ωB97M(2)//PBE0-D3(BJ) gives the gas-phase reaction Ga(NEtMe)3 → GaH(NEtMe)2 + MeN=CHMe (remark: not checked against measurements) a ΔH_rxn at 298 K of 88.7 kJ mol⁻¹.

HSE06 on r²SCAN geometries gives an O atom (bonded to 1 In and 2 Ga; 3.18 Å from the defect) at interstitial H (charge +1; as a hydroxyl; nearest metals Ga at 2.3 Å, Ga at 2.6 Å, In at 2.8 Å, In at 3.1 Å and In at 3.1 Å) in amorphous InGaZnO4 (cooled at 3 K/ps) (remark: such values missed their lab check; a learned potential made the glass) a ¹⁷O C_Q of 3.89 MHz.

PBEsol ΔSCF on r²SCAN+rVV10 geometries predicts that an F atom (bonded to Ru of the surface) of intact adsorbed ClF3 on O-precovered Ru(0001) (0.25 ML, hcp sites, 2×2) (θ = 0.99 nm⁻²) (remark: not checked against measurements; partly dissociated, with a bond stretched by over 18%; at best metastable, as a reacted form is lower) has a F 1s CLS w.r.t. Cl-bound F in ClF₃(g) (heavy-neighbour distance 1.71 Å, adsorbate-free surface WF added) of -4.36 eV.

rev-vdW-DF2 predicts that one Zn atom on free-standing monolayer 1H-TaS2 with one S vacancy in the upper face (where it lands from above) (remark: the same calculation in r2SCAN+rVV10 missed its lab check) has a h above the central plane of the sheet of 1.91 Å.

GGA-PBEsol gives Ti substituting for Si at the metastable form of the coincidence interface of C54 TiSi2(001) with N-terminated TiN(111) (1.38 nm² per antisite atom, 7:19 coincidence of surface unit cells, 4.2° in-plane rotation, strain in TiN of -3.1% and -3.6%, a-axis shortest and c-axis longest) (remark: not checked against measurements; an idealized interface, with no sites tried inside the TiN; the clean interface may be only metastable) an E_seg at the most stable segregation site, relative to a substitutional site in bulk TiSi₂ (negative if bound) of -3.51 eV.

transition-state theory on optB88-vdW//r²SCAN+rVV10 gives the reaction O-[C2H6ClSi]* + Ru(EtCp)2 → O-Ru(EtCp)* + [C2H6ClSi]EtCp (Ru(EtCp)2 = bis(ethylcyclopentadienyl)ruthenium) at a full inhibitor layer of dichlorodimethylsilane (bound by SiMe2Cl2 + H* → SiC2H6Cl* + HCl; 2.8 per nm²), less one molecule per cell, on a-SiO₂ slab with 4.1 surface OH per nm² (in-plane cell area 1.45 nm², pressure of the gas 10 Pa) (remark: not checked against measurements; from a constrained structure, not a true saddle; one patch of a glass that a learned potential made; the slab has a lower form; with estimated vibrations) a log10 of the net rate per site in s⁻¹ at 150 °C, for this reaction in the absence of competing ones of -32.0, a log10 of the net rate per site in s⁻¹ at 250 °C, for this reaction in the absence of competing ones of -25.3 and a log10 of the net rate per site in s⁻¹ at 350 °C, for this reaction in the absence of competing ones of -20.7.

LAK on r²SCAN geometries predicts that an O atom (neighbours Zn at 1.84 Å (which has 4 O), In at 2.07 Å (5 O), In at 2.12 Å (5 O); 3.06 Å from the defect) at an O vacancy holding one H (charge +1; as H on metal; the missing O was bonded to 3 In and 1 Zn; nearest metals In at 1.9 Å, In at 2.5 Å, In at 2.5 Å, Zn at 2.6 Å and In at 3.3 Å) in a-InGaZnO (In:Ga:Zn = 5:1:3) (remark: such values missed their lab check; a learned potential made the glass; includes a lasting rearrangement of the glass) has a ¹⁷O C_Q of 4.75 MHz and an EFG tensor asymmetry of 0.30.

harmonic transition-state theory on RPBE//rev-vdW-DF2 predicts that the reaction CCCHCHO* → CHCHCC* + O* on Cu(111) has a log10 of the forward rate constant in s⁻¹ at 200 °C of -8.1, a log10 of the forward rate constant in s⁻¹ at 300 °C of -4.5, a log10 of the forward rate constant in s⁻¹ at 400 °C of -2.0 and a log10 of the reverse rate constant in s⁻¹ at 300 °C, per site at unit coverages of 6.0.

scalar-relativistic PBE0 predicts that an isolated Zn⁰–Te⁰ atom pair (lowest electronic state found, classical scattering, repulsive part of the potential, vs. center-of-mass energy) (remark: not checked against measurements) has a momentum-transport cross section for collisions at 100 eV of 4.41 Å², a momentum-transport cross section for collisions at 300 eV of 2.85 Å², a momentum-transport cross section for collisions at 1000 eV of 1.60 Å² and a momentum-transport cross section for collisions at 3000 eV of 0.840 Å².

r²SCAN+rVV10 gives H2 adsorbed on amorphous Al₂O₃ with 7.2 OH nm⁻² after the reaction O-H* + WCl₅ → O-WCl₄* + HCl (slab cell with a surface area of 1.11 nm²) (remark: one patch of a glass that a learned potential made; the precursor's own reaction is doubtful; the slab has a lower form) a closest H···W contact, H of the molecule to W of the surface of 2.49 Å and a net Bader charge of the adsorbed molecule of 0.02 e.

B2GP-PLYP-D3(BJ)//ωB97X-D3(BJ) predicts that the gas-phase ion-pair formation e⁻ + VMe4 → VMe3⁺ (rearranged) + CH3⁻ + e⁻ (remark: not checked against measurements) has a thermochemical threshold at 0 K of 8.88 eV.

CCSD(T) with measured sublimation enthalpies gives the reaction MoCp(CO)2(NO)(g) + 1/6 (CH3)3CNH2(g) → Mo(s) + 1/6 CH3C(CH2)CH3(g) + 11/8 CH2CHCCH(g) + 3/2 CO2(g) + 7/12 N2(g) a ΔH_298K for the reaction of 0.48 eV.

rev-vdW-DF2 predicts that O₂ adsorbed on the Si-terminated C54 TiSi₂(111) surface (remark: this method missed its lab check; some starts fell apart, so it may be short-lived) has a binding energy to the surface (negative if bound) of -2.47 eV and a ΔE_form (ref. H₂O(g) and H₂(g)) of 2.38 eV.

ωB97M-V//r²SCAN+rVV10 gives the ligand transfer F* + TiCl4 → Cl* + TiFCl3, which hands Cl to a top Al atom (originally bonded to 6 F) on α-AlF₃(011̄2), six-coordinated site (A = 1.92 nm² per surface cell) (remark: not checked against measurements) an adsorption energy of the unreacted molecule (negative = exothermic) of -1.55 eV, an overall reaction energy, separated reactants to separated products of 0.07 eV, a reaction energy to the adsorbed products, referenced to the separated reactants, excluding desorption of -1.04 eV and a desorption energy of the product molecule of 1.12 eV.

DD-PBE0 on HSE06 geometries predicts that the point defect F_O in rutile (TiO₂) (charge 0, spin 1/2, about Cs symmetry, nucleus: O with 3 Ti at 1.88 to 2.02 Å, 2.02 Å from the atom with the most spin) has an a_iso(¹⁷O) of 6.68 MHz, an axial component of the ¹⁷O hyperfine tensor, (A∥ − A_iso)/2 of -3.21 MHz and a N↑ − N↓ in the atom's Voronoi cell of 0.015 electrons.

r²SCAN predicts that N-doped 3C-SiC (F-43m, 7.6×10²⁰ cm⁻³, 1.56% of C sites substituted) (without spin-orbit coupling, periodic arrangement of neutral dopant atoms, undoped bulk r2SCAN cell dimensions) (remark: not checked against measurements) has a height of the Fermi level above the conduction band bottom in the undoped crystal with the same free-electron density and a uniform neutralising background of 0.422 eV.

optB88-vdW//rev-vdW-DF2 gives N(CH₃)₃/NiAl(110) with mixed Al/Ni termination (remark: the same calculation in rev-vdW-DF2 missed its lab check on binding energies) a free energy of adsorption with harmonic vibrational contributions at 200 °C and 10 Pa of 0.20 eV, a free energy of adsorption with harmonic vibrational contributions at 300 °C and 10 Pa of 0.45 eV and a free energy of adsorption with harmonic vibrational contributions at 400 °C and 10 Pa of 0.70 eV.

r²SCAN gives polar orthorhombic HfO₂ with Ti substituting for 12.5% of the cations ((001)-oriented film at -2% biaxial strain, single Hf₂₈Ti₄O₆₄ special quasirandom structure) (remark: not checked against measurements) an a-axis length of 5.134 Å, a unit-cell parameter b of 4.890 Å and a lattice constant c of 5.090 Å.

optB88-vdW on rev-vdW-DF2 geometries predicts that an ordered monolayer of the thiol C4H10S (R-SH → RS* + ½ H2, R = butyl) on bare (111)-oriented platinum surface (remark: not checked against measurements; a small difference, which magnifies errors) has a reaction energy per additional molecule as coverage goes from 3.75 to 4.28 nm⁻² (negative if favourable) of -1.4 eV and a reaction energy per additional molecule as coverage goes from 4.28 to 5.00 nm⁻² (negative if favourable) of -1.5 eV.

LDA predicts that Al₀.₇₅Sc₀.₂₅N (wurtzite), Gd content 12.5% of cation sites (fully relaxed Al₃₀Sc₁₂Gd₆N₄₈ supercell, one special quasi-random structure) (remark: the same calculation in r2SCAN+rVV10 missed its lab check) has an electromechanical coupling factor kt² of 22.5 %.

transition-state theory on rev-vdW-DF2//r²SCAN+rVV10 predicts that the etch step (*Si)2SiF2 + HF(g) + H2O(g) → (*Si)SiF3 + *SiH + H2O(g) (HF breaking the Si-Si back bond, with H2O as the proton's relay; once the site has reacted with 1 HF) on Si(111) whose top-layer Si atoms each carry one H (A = 1.15 nm² per surface cell) (remark: r2SCAN+rVV10 missed its lab check on barriers; a lower path may exist) has a log10 of the surface reaction rate constant in s⁻¹ at 25 °C, from the adsorbed state of -11.2, a log10 of the surface reaction rate constant in s⁻¹ at 250 °C, from the adsorbed state of -1.9 and a log10 of the surface reaction rate constant in s⁻¹ at 600 °C, from the adsorbed state of 3.0.

r²SCAN predicts that a Zn atom (bonded to 4 O; 3.55 Å from the defect) at an O vacancy holding one H (charge +1; as H on metal; the missing O was bonded to 4 In and 1 Zn; nearest metals Zn at 1.9 Å, In at 2.4 Å, In at 2.6 Å, In at 2.8 Å and In at 2.8 Å) in amorphous InZnO_x (In/Zn = 5/1) (remark: such values missed their lab check; a learned potential made the glass) has a ⁶⁷Zn C_Q of 17.6 MHz and an EFG tensor asymmetry of 0.55.

r²SCAN+rVV10 predicts that Si substituting for Al at the coincidence interface of Al-terminated θ-CuAl2(001) with two sheets of graphene (substituting on the most open Al site, one solute atom per 1.08 nm², matched at 3:20 surface cells, rotated by 15°, graphene strained by 3.5% and -0.4%) (remark: not checked against measurements; an idealized interface, with no sites tried inside the graphene) has an E_seg vs. substitutional solute in bulk CuAl₂ (E_seg < 0: segregation favored) of -0.26 eV.

r²SCAN gives the fcc Rh(111) junction with an F areal density of 3.6 × 10¹⁸ m⁻² between the two Rh leads (bottom-up layer sequence, 0° between close-packed rows, leads aligned with one another) (remark: an idealized interface) a Bader charge per area on the F (positive = electron loss) of -2.3 e/nm².